Simulation summary

HSE06 hybrid DFT predicts that Ti3RuPd4 (P4/mmm, tetragonal) has an average DOS within approximately ±0.2 eV of the Fermi level of 0.363 states/eV per atom.